Simulation summary

We ran r2SCAN on Sr2PdPtZn (space group Imm2) and found that its interband ε2 (0.5 eV) is 23, its interband ε2 (0.75 eV) is 26, its interband ε2 (1 eV) is 24, its interband ε2 (1.25 eV) is 17, its interband ε2 (1.5 eV) is 14 and its interband ε2 (2 eV) is 9.2.
We ran r2SCAN on Ca3LaPt8 (space group R3m) and found that its plasma frequency is 4.02 eV, its rms Fermi velocity is 3.65 ×10⁵ m/s, its resistivity times mean free path is 12.2 ×10⁻¹⁶ Ω m², its lowest plasma frequency is 3.98 eV, its highest plasma frequency is 4.11 eV and its resistivity times mean free path along best axis is 12.1 ×10⁻¹⁶ Ω m².
We ran r2SCAN+U on Fe3Sb(PO4)4 (space group Pm) and found that its elastic constant (C44) is 43.1 GPa, its elastic constant (C55) is 36.1 GPa, its elastic constant (C66) is 34.8 GPa, its elastic constant (C15) is -8.4 GPa, its elastic constant (C25) is 8.8 GPa and its elastic constant (C35) is -4.7 GPa.
When Y3CuTe2 (space group C2/m) is calculated with r2SCAN+rVV10, the states at the Fermi level per eV per atom of its element (Y 4d) is 1.18, the states at the Fermi level per eV per atom of its element (Cu 3d) is 0.073, the states at the Fermi level per eV per atom of its element (Te 5s) is 0.009 and the states at the Fermi level per eV per atom of its element (Te 5p) is 0.12.
When YCu4P2 (space group P42/mnm) is calculated with r2SCAN, the mean Bader basin volume (Y) is 14.1 Å³, the mean Bader basin volume (Cu) is 12.0 Å³ and the mean Bader basin volume (P) is 18.0 Å³.
When BaRhSbO6 (space group P312) is calculated with r2SCAN, the nearest neighbours (Rh–O) is 1.96 Å, the nearest neighbours (Sb–O) is 1.99 Å and the nearest neighbours (Ba–O) is 2.70 Å.
When Ca3C3Se (space group P-6m2) is calculated with r2SCAN, the bulk modulus is 63 GPa.
We ran r2SCAN on LaCu2InGe (space group P4/nmm) and found that its mean interband ε2 from 800 to 2500 nm is 23.
When MnSO3·3H2O (space group P212121) is calculated with HSE06, the calculated least direct gap is 6.07 eV.
When Y6SbAs2S3 (space group C2/m) is calculated with r2SCAN, the elastic constant (C11) is 186 GPa, the elastic constant (C12) is 30.4 GPa, the elastic constant (C13) is 32.1 GPa, the elastic constant (C22) is 152 GPa, the elastic constant (C23) is 68.8 GPa and the elastic constant (C33) is 149 GPa.
When LiWCl6 (space group P1) is calculated with r2SCAN+U+rVV10, the formation energy is -1.24 eV per atom.
We ran r2SCAN on Ag3AuZn3 (space group Cmmm) and found that its nearest neighbours (Au–Zn) is 2.61 Å, its nearest neighbours (Ag–Zn) is 2.64 Å and its nearest neighbours (Ag–Ag) is 2.81 Å.
When Ti3Ni2Si3 (space group Cmcm) is calculated with r2SCAN, the calculated band gap is 0.00 eV.
We ran r2SCAN+rVV10 on ordered Cs1.5Rb0.5CuP (space group Pm) and found that its field gradient Vzz (Rb) is -1.80 ×10²¹ V/m², its field gradient's asymmetry (Rb) is 0.20, its quadrupole coupling size (Rb) is 5.81 MHz, its highest NQR line (Rb) is 2.93 MHz, its field gradient Vzz (Cu) is -10.8 ×10²¹ V/m² and its field gradient's asymmetry (Cu) is 0.12.
We ran r2SCAN+rVV10 shifted to the HSE06 gap on Ba2Ca2Bi2Se (space group I4/mmm) and found that its refractive index at long wavelengths is 3.11, its electronic permittivity is 9.69, its refractive index at 589 nm is 3.84, its birefringence at long wavelengths is 0.172, its birefringence at 589 nm is 0.095 and its onset of direct absorption at 1 per μm is 1.02 eV.
When Ag2ZnPdF6 (space group P21/c) is calculated with r2SCAN, the distance to the next valence band is 0.00 eV.